DFT results

A substitutional gold impurity at the silicon site (AuSi) in 3C-SiC (neutral defect with 3 unpaired electrons, concentration 1 × 10²⁰ cm⁻³) was studied in PBEsol (partly with r2SCAN force constants) + T-matrix and Boltzmann transport (remark: the same calculation in r2SCAN missed its lab check; leaves out scattering by the defect's spin or reorientation; from a small supercell, whose images affect the defect strongly), where its lattice thermal conductivity suppression (1 − κL/κL,0) at 300 K equals 67 % and its thermal resistivity increment ΔW (300 K) equals 4.1 m K/kW.